C8H12P4 (space group P-1) by rVV10 => longest C bond length in the first coordination shell 1.563 Å
Ac1 Li3 Sb2 (space group P-3m1) by SevenNet-l3i5 (machine-learned potential) => VRH shear modulus G 16.30 GPa, Young's modulus E in the Hill approximation 42.94 GPa, second-order elastic constant C11 64.27 GPa, second-order elastic constant C12 23.86 GPa, second-order elastic constant C13 27.20 GPa, second-order elastic constant C33 66.68 GPa